compound & space group & system & functional & result \\
\hline
Ga5P3As2 & Cm & - & PBEsol & energy of formation -0.4 eV/atom \\
Co$_3$In$_2$B$_2$ & Cmmm & - & PBEsol & volume 11 Å³/atom \\
Ag$_5$H$_4$F & C2/m & - & HSE06 & calculated band gap 0.0 eV \\
1T-TiS$_2$ & - & sheared by +1.2% between the [1$\bar{1}$00] and [11$\bar{2}$0] axes & rVV10 & density of states within about 0.2 eV of the Fermi level 0.147 states/eV per atom; energy relative to the unstrained cell 0.460 meV/atom; shear stress 0.635 GPa \\